Simulation summary

θ-Al<sub>2</sub>O<sub>3</sub>, Mg-for-Al substitution next to a Mg-for-Al substitution, charge 0, spin 1, on the Al site with 6 O at a mean 1.93 Å and the Al site with 6 O at a mean 1.93 Å, about Ci symmetry
functional: r2SCAN on HSE06 geometries
sum of Al atomic spin populations: -0.04 electrons
sum of Mg atomic spin populations: -0.01 electrons
sum of O atomic spin populations: 2.04 electrons

wurtzite AlN (P63mc), Si on Al's site next to a vacancy of N, charge -1, spin 1/2, about Cs symmetry
functional: HSE06
sum of Al atomic spin populations: 0.64 electrons
sum of N atomic spin populations: 0.28 electrons
sum of Si atomic spin populations: 0.08 electrons